Calculated properties

bare Cu(111) slab, inhibitor layer of (dimethylamino)trimethylsilane (bound by SiMe3(NMe2) → SiC5H14N* + ½ H2), surface cell area 1.48 nm², 0.7 molecules nm⁻² / r²SCAN+rVV10 (remark: this layer may not form) / average C-Cu bond length to the surface: 2.21 Å / average N-Cu bond length to the surface: 2.15 Å / Bader charge of the largest adsorbed moiety of a molecule, averaged over the molecules: -0.23 e / inhibitor-induced change in the dipole moment of the cell, relative to the uninhibited surface, positive if its positive end points away from the surface: 0.79 e Å